Simulation summary

compound, case, theory, remark, harmonic wavenumber [cm-1]
low-cristobalite SiO2(101) (single-silanol coverage: 4.9 nm⁻²), "band of the torsion of OH bonded to Si (one mode per cell) at the reacting site after the step O-HfCl3* + glycol → O-HfCl2(OCH2CH2OH)* + HCl (earlier: HfCl4 binds at O-H and loses Cl as HCl), A_cell = 1.6 nm²", rev-vdW-DF2, such values missed their lab check in r2SCAN+rVV10; the product may have lower forms, 836